Calculated properties

[r2SCAN] fluorine interstitial in low-density a-InGaZnO4 with a density of 5.24 g cm⁻³, site of a threefold-coordinated fluoride anion at charge -1, F–In distances of 2.27, 2.29 and 2.32 Å, Fermi energy at the conduction band edge, with respect to ½F2 (remark: a learned potential made the glass; not checked against measurements; one site in one model): formation energy (charge -1) = -3.27 eV
[r2SCAN+rVV10] EtOH adsorbed on bare GaAs(110), molecularly adsorbed at 0.74 per nm²: net Bader charge on the adsorbate = 0.01 e, vacuum level shift on adsorption = -0.62 eV
[r2SCAN-D4//ωB97X-D3(BJ)] gaseous NiF(OH), name: fluoro(hydroxo)nickel (remark: not checked against measurements): vertical ionization energy = 10.72 eV, adiabatic ionization energy = 10.56 eV, vertical electron affinity = 1.61 eV, adiabatic electron affinity = 1.77 eV, anion vertical detachment energy = 2.04 eV
[RPBE ΔSCF on r2SCAN+rVV10 geometries] bare RuAl(110), In atom (in CH3In; bonded to C, and to 2 Ru and 2 Al of the surface) of reacted InMe3 (split into CH3In (on Al and Ru) and 2 × CH3 (on Al and Ru)), coverage 1.00 per nm² (remark: its lab check passed, but had no case like this; its calibration, in a metal, may not carry over; other products may be lower): core-level In 3d5/2 binding energy (from the Fermi level, calibrated to one measured line) = 443.80 eV
[ωB97X-D3(BJ)] gaseous Si(OMe)3(O2CH)⁻, doublet, anion of: (formato)trimethoxysilane (remark: the ion is at best metastable): shortest Si-O distance (center to ligand) = 1.678 Å, longest Si-O distance (center to ligand) = 1.837 Å, smallest O-Si-O angle = 74 degrees, largest O-Si-O angle = 167 degrees
[r2SCAN-D4//ωB97X-D3(BJ)] the gas-phase dissociation SiH3O → SiH3 + O, parent molecule: siloxy radical (remark: not checked against measurements): bond dissociation energy at 0 K = 4.61 eV
[RPBE//r2SCAN+rVV10] Si(111) with a monolayer of H (one on each outermost Si atom), etch step (*Si)3Si• + SF6(g) → (*Si)3SiF + SF5(g) (the dangling bond taking F from SF6), 1.15 nm² surface cell (remark: not checked against measurements): adsorption energy before reaction (negative if bound) = 0.10 eV, reaction energy (from the separated reactants to the separated products) = -1.76 eV, reaction energy (from the separated reactants to the adsorbed products, before desorption) = -1.75 eV, desorption energy of the gaseous product = -0.01 eV
[optB88-vdW//rev-vdW-DF2] the reaction Pt(CH3)(Cp)* → Pt(Cp)* + CH3* on Si-terminated PtSi(011) (axes b < a < c) (remark: this method puts whole depositions too far uphill; the surface itself rearranges): reaction energy (each species adsorbed separately) = -1.16 eV
[HSE06] H interstitial near the Si(001) interface with Si3N4, interface 1, 8.5 Å deep in Si, 2 bonded Si neighbours when charged +1, 1 when charged -1 (remark: one site in one model; a metastable level; this method missed its lab check; includes rebonding): vertical level above valence band of Si (charge -1 to 0) = 0.38 eV, relaxation energy after the vertical transition (charge -1 to 0) = 0.38 eV, mass-weighted displacement ΔQ between the charge states (0/-1) = 5.0 amu^½ Å
[r2SCAN + SOC + Boltzmann transport with a constant relaxation time] hexagonal LiCu2Sn in P63/mmc, r2SCAN-relaxed structure (remark: the same calculation in r2SCAN missed its lab check on Hall coefficients for a constant mean free path): ordinary weak-field Hall coefficient at 295 K (negative if electron-like) (field along a) = 1.59 ×10⁻¹⁰ m³/C, ordinary weak-field Hall coefficient at 295 K (negative if electron-like) (field along c) = 4.24 ×10⁻¹⁰ m³/C, ordinary weak-field Hall coefficient at 295 K (negative if electron-like) (averaged over directions) = 2.48 ×10⁻¹⁰ m³/C
[optB88-vdW//rev-vdW-DF2] CH/NiSi(010) (Ni/Si-terminated, axis convention b < a < c) (remark: the same calculation in rev-vdW-DF2 missed its lab check): formation energy (against CH4(g) and H2(g)) = 0.87 eV
[HSE06] a Si dangling bond (backed by three N) near the interface of SiO2 on Si3N4, 6.8 Å into the amorphous Si3N4 from interface 1 (remark: one site in one model; shallow levels aren't counted; a lower state of another sort isn't counted): stable charge with the Fermi level at the VBM of amorphous Si3N4 = 1 e, stable charge with the Fermi level at the CBM of amorphous Si3N4 = -1 e
[PBE0-D3(BJ)] gas-phase reaction Ru(C6H6)(chd) → Ru(C6H6) + chd, chd: 1,3-cyclohexadiene (remark: not checked against measurements): bond dissociation enthalpy at 298 K = 341.3 kJ/mol, reaction entropy at 298 K and 1 bar = 197 J/(mol K)
[r2SCAN+rVV10] BaTiO3 (perovskite), (001) film at +3% biaxial strain, space group Amm2 (remark: not checked against measurements): mean bond length of Ba = 2.854 Å, shortest bond of Ba = 2.762 Å, effective coordination number of Ba = 11.7, largest displacement of Ba from its ideal site = 0.15 Å, mean bond length of Ti = 1.917 Å, shortest bond of Ti = 1.840 Å
[r2SCAN] layered hexagonal (held flat) GaN with Dy on 25% of the cation sites, stress-free, one quasi-random Ga36Dy12N48 cell (remark: the same calculation in HSE06 missed its lab check; 4f levels left out): calculated band gap (counting any defect levels) = 1.43 eV
[LDA] wurtzite AlN with 16.7% Mg and 8.33% Ta on the cation sublattice, (0001) film, -2% biaxial strain, one Al36Mg8Ta4N48 SQS (remark: the same calculation in r2SCAN+rVV10 missed its lab check): optical permittivity perpendicular to c = 4.89, optical permittivity along c = 5.19
[r2SCAN + T-matrix and Boltzmann transport] 3C-carborundum in F-43m, Gd_C defect, charge state +3, off-center Gd, free-carrier scattering neglected (remark: this method missed its lab check on dopants that give free carriers; the defect's scattering is probably a little low; may not be converged in the phonon mesh): threshold defect concentration (lowering the lattice thermal conductivity at 300 K by 10%) = 1.4e+18 cm⁻³, threshold defect concentration (lowering the lattice thermal conductivity at 300 K by 50%) = 2.2e+19 cm⁻³
[r2SCAN+rVV10] freestanding (111)-oriented HfO2 thin film 5 cation layers thick, cut from the ferroelectric orthorhombic Pca2_1 phase, polar direction c, 45 Å² surface cell with 1 H⁺ attached to the negative face and 1 Cl⁻ to the positive face (remark: not checked against measurements): mean cation Bader charge in cation layer 1 (counted from the polarization's positive face) = 2.63 e, mean cation Bader charge in cation layer 2 (counted from the polarization's positive face) = 2.66 e, mean cation Bader charge in cation layer 3 (counted from the polarization's positive face) = 2.66 e, mean cation Bader charge in cation layer 4 (counted from the polarization's positive face) = 2.67 e, mean cation Bader charge in cation layer 5 (counted from the polarization's positive face) = 2.64 e
[LAK on r2SCAN geometries] bulk Ge (Fd-3m) containing Bi_Ge defects at a site fraction of 0.781% (3.4×10²⁰ cm⁻³), periodic charge-neutral doping, pristine r2SCAN lattice constants, SOC not included, using the L-valley conduction band edge (remark: not checked against measurements): energy of the conduction valley at Γ relative to the band edge (undoped host) = 0.032 eV, change on doping in the energy of the conduction valley at Γ relative to the band edge = 0.007 eV, energy of the conduction valley at 0.81 of the way from Γ to X relative to the band edge (undoped host) = 0.300 eV, change on doping in the energy of the conduction valley at 0.81 of the way from Γ to X relative to the band edge = 0.003 eV
[transition-state theory on optB88-vdW//r2SCAN+rVV10] methyl-functionalized amorphous SiO2 (model of SiOCH) with 2.8 Si-CH3/nm² and 1.4 OH/nm², reaction O-[C4H12NSi]* + MoCl5 → O-MoCl4* + [C4H12NSi]Cl at a full inhibitor layer of bis(dimethylamino)dimethylsilane (bound by SiMe2(NMe2)2 + H* → SiC4H12N* + C2H7N; 0.7 per nm²), 1.45 nm² surface unit cell, gas-phase pressure of 10 Pa (remark: not checked against measurements; one patch of a glass that a learned potential made; the adsorbed precursor is ionized, so this holds only at about one per cell; the slab may have a lower form; with estimated vibrations): log10 of the rate constant of the reaction from the adsorbed state in s⁻¹ (400 °C) = -8.4
[PBEsol] single Mo adatom on the Ta(110) surface whose outermost layer is one-quarter Ru (remark: the same calculation in r2SCAN+rVV10 missed its lab check on metal adatoms; the added element's arrangement is assumed): adsorption energy from the free atom (negative if bound) = -5.856 eV
[transition-state theory on RPBE with PBEsol's prefactor] isolated Cu adatom at an Co-alloyed B-type step edge on Cu(111) (Co in alternate edge sites) (remark: the same calculation in r2SCAN+rVV10 missed its lab check on barriers; the added element's arrangement is assumed): rate per path of hopping along the step's foot (25 °C) = 1.6e+07 s⁻¹, rate per path of hopping along the step's foot (100 °C) = 1.7e+08 s⁻¹, rate per path of hopping along the step's foot (250 °C) = 2.6e+09 s⁻¹, rate per path of hopping along the step's foot (400 °C) = 1.2e+10 s⁻¹
[LAK on r2SCAN geometries] amorphous oxide with a metal composition of In:Ga:Zn = 1:3:2, O atom (bonded to 1 In, 1 Ga and 1 Zn at 1.82 to 2.17 Å), quenched, defect-free, sample ID 1 (remark: such values missed their lab check; a learned potential made the glass): quadrupole coupling C_Q of ¹⁷O = 4.99 MHz
[r2SCAN+rVV10] bare TiN(100) surface, reaction [C5H4N]* + MoO2Cl2 → Cl* + [C5H4N]MoO2Cl* at a full inhibitor layer of pyridine (bound by pyridine → C5H4N* + ½ H2; 4.5 per nm²), less one molecule per cell,, 1.78 nm² supercell (remark: not checked against measurements; in the adsorbed product the ligand only bridges to the surface): reaction energy (from the separated reactants to the adsorbed products) = -1.12 eV
[scalar-relativistic r2SCAN] O–In pair (neutral atoms, isolated), most stable electronic state found, plus sign indicates excess positive charge on the In side: dipole moment (0.2 Å apart) = -0.86 D, dipole moment (0.25 Å apart) = -1.71 D, dipole moment (0.3 Å apart) = -1.95 D, dipole moment (0.35 Å apart) = -2.26 D, dipole moment (0.4 Å apart) = -2.74 D, dipole moment (0.45 Å apart) = -2.08 D
[a collision-limit estimate on r2SCAN-D4//PBE0-D3(BJ) with Lindemann falloff] gas-phase reaction MoO2Br2 → MoOBr2 + O (remark: not checked against measurements): log10 of an upper bound on the rate constant in s⁻¹ (300 °C, in 100 Pa of N2) = -38.9
[PW6B95-D3(BJ)//ωB97X-D3(BJ)] the product complex of the gas-phase ligand exchange TiBr4 + AlH3 → TiHBr3 + AlH2Br, singlet (remark: not checked against measurements): enthalpy at 298 K relative to the separated reactants = -87.8 kJ/mol
[HSE06+D3(BJ)//r2SCAN+rVV10] a 2-atom Ni cluster on a free monolayer of MoS2, with one top S in 16 missing, lowest form found, unreacted with the surface (remark: the same calculation in r2SCAN+rVV10 missed its lab check; each separated part has a vacancy of its own): binding energy per atom against isolated adatoms (positive if bound) = -0.84 eV, energy to detach one atom as an isolated adatom = -1.68 eV
[harmonic transition-state theory on rev-vdW-DF2] reaction MoO2Br2* + SiH3* → MoO2Br* + SiH3Br* on Si-terminated hexagonal MoSi2(10-11) (remark: this method missed its lab check on barriers): log10 of the forward rate constant in s⁻¹ (200 °C, per site at unit coverages) = -3.2, log10 of the forward rate constant in s⁻¹ (300 °C, per site at unit coverages) = -0.3, log10 of the forward rate constant in s⁻¹ (400 °C, per site at unit coverages) = 1.6, log10 of the backward rate constant in s⁻¹ (300 °C, per site at unit coverages) = 3.9
[HSE06] amorphous HfO2 on amorphous InGaZn4O7, Hf atom (bonded to 5 O at 2.02 to 2.17 Å and 1 H at 2.24 Å; bonded to the added H; 0.3 Å into the amorphous HfO2 from the interface) at an O vacancy with added 2 H (charge +2; 0.1 Å into the amorphous InGaZn4O7 from the interface) in a stack (remark: one small model of the interface; includes a wider rearrangement of the stack): intrinsic-atomic-orbital (IAO) charge of Hf (ground state) = 1.48 e
[RPBE ΔSCF on r2SCAN+rVV10 geometries] clean (111) surface of aluminum, F atom (bonded to 2 Al of the surface) of the adsorbed product of the step MoF6 → MoF5* + F*, at a coverage of 0.91/nm² (remark: its lab check passed, but had no case like this; the product may have lower forms): core-level F 1s binding energy (from the Fermi level, calibrated to one measured line) = 685.92 eV
[PBEsol ΔSCF on r2SCAN+rVV10 geometries] OH-terminated AlN(0001) with H2O replacing OH on one in four of the top Al atoms, Hf atom (bonded to 4 Cl, and to 3 O of the surface) of intact adsorbed HfCl4, at a coverage of 1.00/nm² (remark: its lab check passed, but had no case like this; the slab has an unscreened polarization field; the surface is metastable, as it has a lower form; the slab's own field lowers the top's lines by roughly 0.55 eV against the substrate's; its calibration, in a metal, may not carry over; at best metastable, as a reacted form is lower; a bond of the surface opens; less sure for a transition metal in a compound): core-level Hf 4f7/2 binding energy (from the vacuum level of the adsorbate-free surface, calibrated to one measured line) = 21.43 eV